1. Al$_3$Co$_2$Mn$_5$V$_2$ (I$\bar{4}$m2): DFT-r2SCAN net spin moment 0.09 μB per atom
2. Cu$_2$K$_4$O$_3$ (C2/c): r2SCAN+U net spin moment 0.00 μB per atom